{"compound": "nucleophilic cleavage by F⁻ of the Si–N bond in the Si(NH2)2F-NHSiH3 cluster model of Si3N4 in aqueous media", "system": "3 further explicit waters, etchant at 1 mol/L, associative path", "method": "ωB97M-V/C-PCM//B3LYP-D4", "remark": "this method missed its lab check", "Gibbs energy of the reactant complex relative to the separated reactants (25 °C) [kJ/mol]": 31.5, "Gibbs energy of the first transition state relative to the separated reactants (Si-O forms and H transfer, 25 °C) [kJ/mol]": 71.0, "Gibbs energy of the first intermediate relative to the separated reactants (adduct, 25 °C) [kJ/mol]": 46.4, "Gibbs energy of the second transition state relative to the separated reactants (2 H transfers, 25 °C) [kJ/mol]": 58.1, "Gibbs energy of the second intermediate relative to the separated reactants (adduct, 25 °C) [kJ/mol]": -1.3, "Gibbs energy of the third transition state relative to the separated reactants (Si-F forms, 25 °C) [kJ/mol]": 67.3}
{"compound": "rupture of the Si–N linkage of the Si(NH2)2-NH moiety in a ring-shaped silicon nitride model cluster, Si(NH2)2NH(SiH2NH), by HF in water", "system": "3 further explicit waters, etchant at 1 mol/L, associative path", "method": "LC-ωPBE-D3(BJ)/SMD//B3LYP-D4", "remark": "this method missed its lab check", "Gibbs energy of the reactant complex relative to the separated reactants (25 °C) [kJ/mol]": 0.2, "Gibbs energy of the first transition state relative to the separated reactants (Si-F forms, 25 °C) [kJ/mol]": 8.0, "Gibbs energy of the first intermediate relative to the separated reactants (adduct, 25 °C) [kJ/mol]": -46.2, "Gibbs energy of the second transition state relative to the separated reactants (H transfer, 25 °C) [kJ/mol]": -28.3, "Gibbs energy of the second intermediate relative to the separated reactants (adduct, 25 °C) [kJ/mol]": -37.3, "Gibbs energy of the third transition state relative to the separated reactants (Si-N breaks and H transfer, 25 °C) [kJ/mol]": -34.6}
{"compound": "H3PO4-promoted aqueous-phase hydrolysis of the Si-O linkage in the Si(OSiH3)3-OH cluster representing SiO2", "system": "3 further explicit waters, etchant at 1 mol/L, associative path", "method": "PBE0-D3(BJ)/SMD//B3LYP-D4", "remark": "this method missed its lab check", "Gibbs energy of the reactant complex relative to the separated reactants (25 °C) [kJ/mol]": 9.4, "Gibbs energy of the first transition state relative to the separated reactants (Si-O forms and 2 H transfers, 25 °C) [kJ/mol]": 72.9, "Gibbs energy of the intermediate relative to the separated reactants (adduct, 25 °C) [kJ/mol]": 69.0, "Gibbs energy of the second transition state relative to the separated reactants (Si-O breaks, 25 °C) [kJ/mol]": 72.2, "Gibbs energy of the product complex relative to the separated reactants (25 °C) [kJ/mol]": 15.9}
{"compound": "HF-induced cleavage of the Si–H bond in a Si(OSiH3)2(SiH3)-H cluster representing native silicon oxide in water", "system": "3 further explicit waters, etchant at 1 mol/L, associative path", "method": "r2SCAN-D4/SMD//B3LYP-D4", "remark": "this method missed its lab check", "Gibbs energy of the reactant complex relative to the separated reactants (25 °C) [kJ/mol]": 31.4, "Gibbs energy of the first transition state relative to the separated reactants (Si-F forms and 2 H transfers, 25 °C) [kJ/mol]": 43.1, "Gibbs energy of the intermediate relative to the separated reactants (adduct, 25 °C) [kJ/mol]": 42.3, "Gibbs energy of the second transition state relative to the separated reactants (Si-H breaks and H transfer, 25 °C) [kJ/mol]": 55.4, "Gibbs energy of the product complex relative to the separated reactants (25 °C) [kJ/mol]": -70.5}
{"compound": "HCl-induced cleavage of the Si–H bond in a Si(OSiH3)3-H cluster representing native silicon oxide in water", "system": "3 further explicit waters, etchant at 1 mol/L, its parts already together, direct path with no adduct", "method": "LC-ωPBE-D3(BJ)/SMD//B3LYP-D4", "remark": "this method missed its lab check", "Gibbs energy of the reactant complex relative to the separated reactants (25 °C) [kJ/mol]": 29.5, "Gibbs energy of the transition state relative to the separated reactants (Si-Cl forms, Si-H breaks and 2 H transfers, 25 °C) [kJ/mol]": 130.6, "Gibbs energy of the product complex relative to the separated reactants (25 °C) [kJ/mol]": -20.5}
{"compound": "H3PO4-aided Si-N hydrolysis step in aqueous etching of hydrogen-rich nitride or polysilazane (cluster model SiH3-NHSiH3)", "system": "3 further explicit waters, etchant at 1 mol/L, associative path", "method": "ωB97M-V/SMD//B3LYP-D4", "remark": "this method missed its lab check", "Gibbs energy of the reactant complex relative to the separated reactants (25 °C) [kJ/mol]": 37.1, "Gibbs energy of the first transition state relative to the separated reactants (Si-O forms, 25 °C) [kJ/mol]": 50.3, "Gibbs energy of the intermediate relative to the separated reactants (adduct, 25 °C) [kJ/mol]": 27.9, "Gibbs energy of the product complex relative to the separated reactants (25 °C) [kJ/mol]": -14.9}
{"compound": "solution-phase oxidation by HO2⁻ of the Si–Si linkage in Si(SiH3)2(OH)–SiH3 (a cluster mimicking silicon, with water as solvent)", "system": "6 further explicit waters, etchant at 1 mol/L, multistep oxidation", "method": "r2SCAN-D4/SMD//B3LYP-D4", "remark": "this method missed its lab check", "Gibbs energy of the reactant complex relative to the separated reactants (25 °C) [kJ/mol]": -15.5, "Gibbs energy of the first transition state relative to the separated reactants (Si-O forms, 25 °C) [kJ/mol]": 23.4, "Gibbs energy of the intermediate relative to the separated reactants (adduct, 25 °C) [kJ/mol]": 4.1, "Gibbs energy of the second transition state relative to the separated reactants (Si-O forms, Si-Si breaks, O-O breaks and H transfer, 25 °C) [kJ/mol]": -2.6, "Gibbs energy of the product complex relative to the separated reactants (25 °C) [kJ/mol]": -514.1}
{"compound": "attack of H3PO4(aq) that breaks the Si–N bond of Si(NH2)2F-NHSiH3 (a cluster representing silicon nitride)", "system": "1 further explicit water, etchant at 1 mol/L, associative path", "method": "PBE0-D3(BJ)/SMD//B3LYP-D4", "remark": "this method missed its lab check", "Gibbs energy of the reactant complex relative to the separated reactants (25 °C) [kJ/mol]": -5.9, "Gibbs energy of the first transition state relative to the separated reactants (Si-O forms, 25 °C) [kJ/mol]": 3.2, "Gibbs energy of the first intermediate relative to the separated reactants (adduct, 25 °C) [kJ/mol]": -44.4, "Gibbs energy of the second transition state relative to the separated reactants (2 H transfers, 25 °C) [kJ/mol]": -33.9, "Gibbs energy of the second intermediate relative to the separated reactants (adduct, 25 °C) [kJ/mol]": -74.7, "Gibbs energy of the third transition state relative to the separated reactants (Si-O forms, 25 °C) [kJ/mol]": -42.7}
{"compound": "cleavage of the Si–Si bond in the Si cluster model Si(SiH3)2(OH)-SiH3 by aqueous HF2⁻", "system": "1 further explicit water, etchant at 1 mol/L, associative path", "method": "r2SCAN-D4/SMD//B3LYP-D4", "remark": "this method missed its lab check; with so few waters the separated reactants lie too high, so the etchant seems too reactive", "Gibbs energy of the reactant complex relative to the separated reactants (25 °C) [kJ/mol]": 9.2, "Gibbs energy of the first transition state relative to the separated reactants (Si-F forms, 25 °C) [kJ/mol]": 50.1, "Gibbs energy of the first intermediate relative to the separated reactants (adduct, 25 °C) [kJ/mol]": 35.4, "Gibbs energy of the second intermediate relative to the separated reactants (with the bond broken and a new group on the center, 25 °C) [kJ/mol]": 57.2, "Gibbs energy of the product complex relative to the separated reactants (25 °C) [kJ/mol]": -84.3}
{"compound": "aqueous cleavage of the Si-C bond of Si(OH)3-CH2Cl (a cluster model of a low-k film, as made or after a plasma) by F⁻", "system": "3 further explicit waters, etchant at 1 mol/L, associative path", "method": "r2SCAN-D4/SMD//B3LYP-D4", "remark": "this method missed its lab check", "Gibbs energy of the reactant complex relative to the separated reactants (25 °C) [kJ/mol]": -0.3, "Gibbs energy of the first transition state relative to the separated reactants (Si-F forms, 25 °C) [kJ/mol]": 35.3, "Gibbs energy of the intermediate relative to the separated reactants (adduct, 25 °C) [kJ/mol]": 28.9, "Gibbs energy of the second transition state relative to the separated reactants (Si-C breaks and H transfer, 25 °C) [kJ/mol]": 116.3, "Gibbs energy of the product complex relative to the separated reactants (25 °C) [kJ/mol]": -80.4}
{"compound": "Si-N hydrolysis step in acidic wet etching of SiCN (modeled by the Si(NH2)3-N(CH3)SiH3 cluster) with aqueous H3O⁺", "system": "3 further explicit waters, etchant at 1 mol/L, associative path", "method": "ωB97M-V/SMD//B3LYP-D4", "remark": "this method missed its lab check", "Gibbs energy of the reactant complex relative to the separated reactants (25 °C) [kJ/mol]": -25.7, "Gibbs energy of the first transition state relative to the separated reactants (Si-O forms, 25 °C) [kJ/mol]": -7.6, "Gibbs energy of the first intermediate relative to the separated reactants (adduct, 25 °C) [kJ/mol]": -22.1, "Gibbs energy of the second transition state relative to the separated reactants (H transfer, 25 °C) [kJ/mol]": 4.1, "Gibbs energy of the second intermediate relative to the separated reactants (adduct, 25 °C) [kJ/mol]": -3.7, "Gibbs energy of the third transition state relative to the separated reactants (2 H transfers, 25 °C) [kJ/mol]": 3.9}
{"compound": "reaction of HF with SiF3–SnH3 (model compound for SiGeSn) that cleaves the Si–Sn linkage in aqueous solution", "system": "3 further explicit waters, etchant at 1 mol/L, associative path", "method": "r2SCAN-D4/SMD//B3LYP-D4", "remark": "this method missed its lab check", "Gibbs energy of the reactant complex relative to the separated reactants (25 °C) [kJ/mol]": 27.7, "Gibbs energy of the first transition state relative to the separated reactants (Si-F forms and 2 H transfers, 25 °C) [kJ/mol]": 28.3, "Gibbs energy of the first intermediate relative to the separated reactants (adduct, 25 °C) [kJ/mol]": 0.5, "Gibbs energy of the second transition state relative to the separated reactants (Si-Sn breaks, 25 °C) [kJ/mol]": 43.5, "Gibbs energy of the second intermediate relative to the separated reactants (with the bond broken and a new group on the center, 25 °C) [kJ/mol]": 28.5, "Gibbs energy of the third intermediate relative to the separated reactants (with the bond broken and a new group on the center, 25 °C) [kJ/mol]": 19.4}
{"compound": "H2SO4-induced Si–O bond scission in Si(CH3)(OH)2–OSiH3 (low-k OSG cluster model) in water", "system": "3 further explicit waters, etchant at 1 mol/L, its parts already together, associative path", "method": "ωB97M-V/SMD//B3LYP-D4", "remark": "this method missed its lab check", "Gibbs energy of the reactant complex relative to the separated reactants (25 °C) [kJ/mol]": 11.4, "Gibbs energy of the first transition state relative to the separated reactants (Si-O forms and H transfer, 25 °C) [kJ/mol]": 60.4, "Gibbs energy of the intermediate relative to the separated reactants (adduct, 25 °C) [kJ/mol]": 56.1, "Gibbs energy of the second transition state relative to the separated reactants (Si-O breaks and H transfer, 25 °C) [kJ/mol]": 81.3, "Gibbs energy of the product complex relative to the separated reactants (25 °C) [kJ/mol]": 33.7}
{"compound": "OH⁻ attack on a Si(OH)3-OSiF3 cluster representing SiO2 with Si–O bond rupture in aqueous medium", "system": "3 further explicit waters, etchant at 1 mol/L, associative path", "method": "LC-ωPBE-D3(BJ)/SMD//B3LYP-D4", "remark": "this method missed its lab check", "Gibbs energy of the reactant complex relative to the separated reactants (25 °C) [kJ/mol]": -21.2, "Gibbs energy of the first transition state relative to the separated reactants (Si-O forms and 2 H transfers, 25 °C) [kJ/mol]": 33.0, "Gibbs energy of the intermediate relative to the separated reactants (adduct, 25 °C) [kJ/mol]": -14.5, "Gibbs energy of the second transition state relative to the separated reactants (Si-O breaks, 25 °C) [kJ/mol]": -3.3, "Gibbs energy of the product complex relative to the separated reactants (25 °C) [kJ/mol]": -40.5}
{"compound": "reaction of HF with Si(OH)3–OSiH3 (model compound for SiO2) that cleaves the Si–O linkage in aqueous solution", "system": "2 further explicit waters, etchant at 1 mol/L, associative path", "method": "ωB97M-V/SMD//B3LYP-D4", "remark": "this method missed its lab check", "Gibbs energy of the reactant complex relative to the separated reactants (25 °C) [kJ/mol]": 21.5, "Gibbs energy of the first transition state relative to the separated reactants (Si-F forms and 2 H transfers, 25 °C) [kJ/mol]": 62.0, "Gibbs energy of the first intermediate relative to the separated reactants (adduct, 25 °C) [kJ/mol]": 51.1, "Gibbs energy of the second intermediate relative to the separated reactants (adduct, 25 °C) [kJ/mol]": 39.6, "Gibbs energy of the product complex relative to the separated reactants (25 °C) [kJ/mol]": 13.0}
{"compound": "aqueous etch step in which acetic acid breaks the In-O bond of the In2O3 model cluster In(OH)2(H2O)-OIn(OH)2(H2O)", "system": "3 further explicit waters, etchant at 1 mol/L, a path on which the metal first binds the new group", "method": "LC-ωPBE-D3(BJ)/SMD//B3LYP-D4", "remark": "this method missed its lab check; includes the metal's uptake of water; the metal may hold too few waters; forms with a further bridge, which can be much lower, were left out", "Gibbs energy of the reactant complex relative to the separated reactants (25 °C) [kJ/mol]": -54.4, "Gibbs energy of the first transition state relative to the separated reactants (In-O forms, 25 °C) [kJ/mol]": -43.3, "Gibbs energy of the intermediate relative to the separated reactants (with the bond whole and a new group other than water on the metal, 25 °C) [kJ/mol]": -65.2, "Gibbs energy of the second transition state relative to the separated reactants (In-O forms and In-O breaks, 25 °C) [kJ/mol]": -32.8, "Gibbs energy of the product complex relative to the separated reactants (25 °C) [kJ/mol]": -43.6}
{"compound": "H3O⁺-assisted Si–O bond scission by aqueous HF in the SiF3–OB(OH)2 cluster model of borosilicate glass", "system": "3 further explicit waters, etchant at 1 mol/L, its parts already together, associative path", "method": "ωB97M-V/C-PCM//B3LYP-D4", "remark": "this method missed its lab check", "Gibbs energy of the reactant complex relative to the separated reactants (25 °C) [kJ/mol]": 36.1, "Gibbs energy of the first transition state relative to the separated reactants (Si-F forms and H transfer, 25 °C) [kJ/mol]": 68.1, "Gibbs energy of the first intermediate relative to the separated reactants (adduct, 25 °C) [kJ/mol]": 30.9, "Gibbs energy of the second intermediate relative to the separated reactants (adduct, 25 °C) [kJ/mol]": 30.5, "Gibbs energy of the third transition state relative to the separated reactants (Si-O breaks, 25 °C) [kJ/mol]": 33.9, "Gibbs energy of the product complex relative to the separated reactants (25 °C) [kJ/mol]": 28.9}
{"compound": "HF2⁻ attack on a TiF3-OTi(OH)3 cluster representing TiO2 with Ti–O bond rupture in aqueous medium", "system": "3 further explicit waters, etchant at 1 mol/L, a path on which the metal first binds the new group", "method": "ωB97M-V/SMD//B3LYP-D4", "remark": "this method missed its lab check; includes the metal's uptake of water; the metal may hold too few waters; forms with a further bridge, which can be much lower, were left out", "Gibbs energy of the reactant complex relative to the separated reactants (25 °C) [kJ/mol]": -29.0, "Gibbs energy of the first transition state relative to the separated reactants (Ti-F forms and H transfer, 25 °C) [kJ/mol]": -5.0, "Gibbs energy of the first intermediate relative to the separated reactants (with the bond whole and a new group other than water on the metal, 25 °C) [kJ/mol]": -47.4, "Gibbs energy of the second transition state relative to the separated reactants (Ti-F forms and H transfer, 25 °C) [kJ/mol]": -30.3, "Gibbs energy of the second intermediate relative to the separated reactants (with the bond whole and a new group other than water on the metal, 25 °C) [kJ/mol]": -67.7, "Gibbs energy of the third transition state relative to the separated reactants (H transfer, 25 °C) [kJ/mol]": -61.4}
{"compound": "breaking of the Ge-O bond of GeH3-OH with HCl as the aqueous etchant", "system": "3 further explicit waters, etchant at 1 mol/L, its parts already together, associative path", "method": "LC-ωPBE-D3(BJ)/SMD//B3LYP-D4", "remark": "this method missed its lab check", "Gibbs energy of the reactant complex relative to the separated reactants (25 °C) [kJ/mol]": 8.8, "Gibbs energy of the first transition state relative to the separated reactants (Ge-Cl forms and 2 H transfers, 25 °C) [kJ/mol]": 26.4, "Gibbs energy of the intermediate relative to the separated reactants (adduct, 25 °C) [kJ/mol]": 0.3, "Gibbs energy of the product complex relative to the separated reactants (25 °C) [kJ/mol]": -2.1}
{"compound": "aqueous cleavage of the Hf-O bond of Hf(OH)3-OTi(OH)3 (a cluster model of doped or mixed HfO2) by HCl", "system": "3 further explicit waters, etchant at 1 mol/L, its parts already together, a path on which the metal first binds the new group", "method": "PBE0-D3(BJ)/SMD//B3LYP-D4", "remark": "this method missed its lab check; includes the metal's uptake of water; the metal may hold too few waters; forms with a further bridge, which can be much lower, were left out", "Gibbs energy of the reactant complex relative to the separated reactants (25 °C) [kJ/mol]": -75.9, "Gibbs energy of the first transition state relative to the separated reactants (Hf-Cl forms, 25 °C) [kJ/mol]": -41.3, "Gibbs energy of the first intermediate relative to the separated reactants (with the bond whole and a new group other than water on the metal, 25 °C) [kJ/mol]": -75.0, "Gibbs energy of the second transition state relative to the separated reactants (H transfer, 25 °C) [kJ/mol]": -32.6, "Gibbs energy of the second intermediate relative to the separated reactants (with the bond whole and a new group other than water on the metal, 25 °C) [kJ/mol]": -46.1, "Gibbs energy of the third transition state relative to the separated reactants (Hf-O breaks, 25 °C) [kJ/mol]": -3.3}
{"compound": "aqueous-phase Si–Si bond scission by water (aided by NH3) in the SiH2(SiH3)-SiH3 cluster model of Si", "system": "3 further explicit waters, etchant at 1 mol/L, associative path", "method": "LC-ωPBE-D3(BJ)/SMD//B3LYP-D4", "remark": "this method missed its lab check", "Gibbs energy of the reactant complex relative to the separated reactants (25 °C) [kJ/mol]": 27.7, "Gibbs energy of the first transition state relative to the separated reactants (Si-O forms, 25 °C) [kJ/mol]": 79.4, "Gibbs energy of the first intermediate relative to the separated reactants (adduct, 25 °C) [kJ/mol]": 74.6, "Gibbs energy of the second transition state relative to the separated reactants (Si-Si breaks, 25 °C) [kJ/mol]": 92.8, "Gibbs energy of the second intermediate relative to the separated reactants (with the bond broken and a new group on the center, 25 °C) [kJ/mol]": 87.3, "Gibbs energy of the third transition state relative to the separated reactants (H transfer, 25 °C) [kJ/mol]": 87.4}
{"compound": "the aqueous cleavage of the Si-O bond of SiF3-OSi(CH3)3 (a cluster model of a silylated oxide or low-k film) by acid hydrolysis with H3O⁺", "system": "3 further explicit waters, etchant at 1 mol/L, associative path", "method": "LC-ωPBE-D3(BJ)/SMD//B3LYP-D4", "remark": "this method missed its lab check", "Gibbs energy of the reactant complex relative to the separated reactants (25 °C) [kJ/mol]": 40.9, "Gibbs energy of the first intermediate relative to the separated reactants (adduct, 25 °C) [kJ/mol]": 56.0, "Gibbs energy of the second transition state relative to the separated reactants (H transfer, 25 °C) [kJ/mol]": 73.8, "Gibbs energy of the second intermediate relative to the separated reactants (adduct, 25 °C) [kJ/mol]": 66.3, "Gibbs energy of the third transition state relative to the separated reactants (H transfer, 25 °C) [kJ/mol]": 66.3, "Gibbs energy of the product complex relative to the separated reactants (25 °C) [kJ/mol]": 59.4}
{"compound": "reaction of H3PO4 with Ga(OH)2(H2O)–OGa(OH)2(H2O) (model compound for Ga2O3) that cleaves the Ga–O linkage in aqueous solution", "system": "3 further explicit waters, etchant at 1 mol/L, a path on which the metal first binds the new group", "method": "LC-ωPBE-D3(BJ)/SMD//B3LYP-D4", "remark": "this method missed its lab check; includes the metal's uptake of water; the metal may hold too few waters; forms with a further bridge, which can be much lower, were left out", "Gibbs energy of the reactant complex relative to the separated reactants (25 °C) [kJ/mol]": -9.3, "Gibbs energy of the first transition state relative to the separated reactants (Ga-O forms, 25 °C) [kJ/mol]": 7.6, "Gibbs energy of the intermediate relative to the separated reactants (with the bond whole and a new group other than water on the metal, 25 °C) [kJ/mol]": -40.0, "Gibbs energy of the second transition state relative to the separated reactants (Ga-O breaks, 25 °C) [kJ/mol]": -9.9, "Gibbs energy of the product complex relative to the separated reactants (25 °C) [kJ/mol]": -27.3}
{"compound": "Ge-H oxidation of the Ge model cluster Ge(GeH3)3-H by HO2⁻(aq)", "system": "3 further explicit waters, etchant at 1 mol/L, one-step oxidation", "method": "ωB97M-V/C-PCM//B3LYP-D4", "remark": "this method missed its lab check", "Gibbs energy of the reactant complex relative to the separated reactants (25 °C) [kJ/mol]": 28.8, "Gibbs energy of the product complex relative to the separated reactants (25 °C) [kJ/mol]": -325.2}